Ti₃V₈Zr in P3m1, point defect Hf_Ti (next to 1 Ti, 12 V and 3 Zr), 1 of 9 replaced by DFT-r2SCAN => substitution energy -0.3 eV
MgScZr₂ in Pmm2, neutral point defect v_Zr (next to 2 Mg, 4 Sc and 6 Zr), calculated in a cell of 32 atoms by DFT-HSE06 => density of states within about 0.4 eV of the Fermi level 0.839 states/eV per atom
(010) O₄PdSr₂ surface in Pbam, slab thickness = 4.9 Å by OFR2 => ionization energy 3.3 eV
HfMo₂N₃ in P6₃22 by r²SCAN+SOC (remark: doubtful: it includes the strain energy of another functional's geometry) => formation energy -0.9 eV per atom
O₄SiTi in F4̄3m, neutral point defect Liᵢ, 24-atom simulation cell, with respect to the elemental phases by SevenNet-0+D3(BJ) (machine-learned potential) => formation energy 0.0 eV
Ge₂SiTi₅ in Fmmm, point defect As_Si, 1 of 4 replaced by DFT-r2SCAN => substitution energy -0.9 eV
Au₂Mg₄Ni in R3̄m, neutral point defect Au_Ni, calculated in a cell of 28 atoms by DFT-PBEsol => density of states within about 0.4 eV of the Fermi level 0.339 states/eV per atom
CoRhTaZn in I4̄m2, neutral point defect Co_Rh, 32-atom simulation cell, with respect to the elemental phases by DFT-PBEsol => formation energy 0.6 eV
AlPd₂Sr in P6₃/mmc by DFT-PBEsol => bulk modulus 60 GPa
Rh2Ni3, (0001) film, about 10 Å thick ({111} on the underlying cubic axes), with Cu for the outermost Ni by DFT-HSE06 => density of states within about 0.2 eV of the Fermi level 0.377 states/eV per atom, spin polarisation near the Fermi level -10.81 %, largest spin moment on one atom 1.235 μB
Nb5B2As in Fmmm, neutral H interstitial, 32-atom cell by DFT-PBEsol => density of states within about 0.4 eV of the Fermi level 0.321 states/eV per atom
HfSiW in Pnma, point defect Re_W, 1 of 8 replaced by LAK => density of states within about 0.4 eV of the Fermi level 0.395 states/eV per atom